Computed values

According to HISS, a complex of Zr substituting for Si and an O vacancy in low quartz (silica) (total magnetic moment 1 μB for q = +1 and 0 μB for q = 0) (remark: one charge is never the lowest (negative U); this method missed its lab check) has a (0/1+) defect level above the top of the valence band of 3.39 eV and a (0/1+) defect level below the bottom of the conduction band of 5.58 eV.

According to HISS, a complex of Zn at a substitutional site and C in an interstitial position in Si (silicon) (M_tot = 0 μ_B at q = 0, M_tot = 1 μ_B at q = -1, metastable state at q = 0) (remark: the same atoms are lower as another defect; this method missed its lab check) has a (1-/0) defect level above the top of the valence band of 0.63 eV and a (1-/0) defect level below the bottom of the conduction band of 0.80 eV.

At the DD-RSH-CAM level, Ni substituting for Hf in t-hafnium oxide (remark: less sure for a partly filled d or f shell; this method missed its lab check) shows a (3+/5+) defect level above the top of the valence band of 1.92 eV, a (3+/5+) defect level below the bottom of the conduction band of 5.43 eV, a (1-/3+) defect level above the top of the valence band of 2.19 eV, a (1-/3+) defect level below the bottom of the conduction band of 5.16 eV, a (2-/1-) defect level above the top of the valence band of 2.23 eV and a (2-/1-) defect level below the bottom of the conduction band of 5.12 eV.

At the DD-r2SCAN level, a complex of Mn substituting for Ga and a N vacancy in GaN (gallium nitride) (total magnetic moment 5 μB for q = 0 and 4 μB for q = -1) shows a (1-/0) defect level above the top of the valence band of 3.30 eV and a (1-/0) defect level below the bottom of the conduction band of 0.39 eV.

According to r2SCAN meta-GGA, Cl on C's site in 3C-SiC (space group F-43m) (net spin 0 μB at charge +3 and 1 μB at charge +2) (remark: this method missed its lab check) has a (2+/3+) defect level above the top of the valence band of 0.97 eV and a (2+/3+) defect level below the bottom of the conduction band of 0.75 eV.

At the HISS level, Be on Ga's site next to a vacancy of O in beta-Ga2O3 (space group C2/m) (on the Ga site with 4 O neighbours at a mean 1.84 Å and the O site with 3 Ga neighbours at a mean 1.91 Å, net spin 1 μB at charge 0 and 0 μB at charge -1, in a metastable form at charge -1) (remark: one charge is never the lowest (negative U); this method missed its lab check) shows a (1-/0) defect level above the top of the valence band of 4.46 eV and a (1-/0) defect level below the bottom of the conduction band of 0.93 eV.

At the HSE06 hybrid DFT level, Pd substituting for Al in AlN (aluminum nitride) (total magnetic moment 1 μB for q = -2 and 0 μB for q = -3) shows a (3-/2-) defect level above the top of the valence band of 4.43 eV and a (3-/2-) defect level below the bottom of the conduction band of 1.17 eV.

At the r2SCAN with HSE06 band edges level, interstitial Ar in MgZnO2 (space group Pmc21) (an ordered alloy) (remark: the carriers may be the host's own; a lower state may be missing; the guest may have taken a host atom's site; an unsure finite-size correction; the host's gap may be too narrow; the carriers probably lie mostly on the host's atoms) shows a (0/2+) defect level above the top of the valence band of 1.26 eV and a (0/2+) defect level below the bottom of the conduction band of 2.61 eV.

According to G0W0@r2SCAN + r2SCAN relaxation energies, Na substituting for Ge in zinc-blende GeSi (space group F-43m) (remark: not converged with the cell's size; not checked against measurements) has a (0/1+) defect level above the top of the valence band of 0.29 eV.

According to DD-r2SCAN, Y on Zr's site next to a vacancy of O in monoclinic ZrO2 (space group P21/c) (in its lowest form at each charge) (remark: not checked against measurements) has a (1-/0) defect level above the top of the valence band of 4.94 eV, a pressure derivative of the (0/-1) level position above the valence-band maximum of 7 meV/GPa and a pressure coefficient of the (0/-1) transition level relative to the conduction band, as depth below the CBM of -5 meV/GPa.

According to r2SCAN meta-GGA, a complex of Ti substituting for In and an In vacancy in cubic indium oxide (at In sites with 6 O neighbors (average 2.18 Å) and 6 O neighbors (average 2.19 Å), spin moment 1 μB in the +1 charge state and 0 μB in the 0 charge state) (remark: one charge is never the lowest (negative U); this method missed its lab check) has a (0/1+) defect level above the top of the valence band of 1.02 eV and a (0/1+) defect level below the bottom of the conduction band of 0.64 eV.

According to HISS, Ag substituting for Hf in HfZrO4 (HZO) (space group Pc) (total magnetic moment 0 μB for q = -1 and 1 μB for q = -2) (remark: this method missed its lab check) has a (2-/1-) defect level above the top of the valence band of 2.10 eV and a (2-/1-) defect level below the bottom of the conduction band of 4.39 eV.